Calculated properties

Formula	Symmetry	Theory	Lowest optical phonon at the zone centre (negative if imaginary) [cm⁻¹]
ordered BaSe0.25Te0.75	Pmmm	MACE-MPA-0 (machine-learned potential)	41.01